Computed values

HfPdGe (space group #157), Ga atom occupying a Ge lattice site (Ga_Ge) (next to 6 Hf and 3 Pd), 1 out of 9 / r²SCAN / substitution energy 0.4 eV
9R-BaRuO3 (space group #166), Pb atom occupying a Ru lattice site (Pb_Ru) (site 2 of 2), 1 out of 6 / PET-OMAD-S (machine-learned potential) / substitution energy 1.4 eV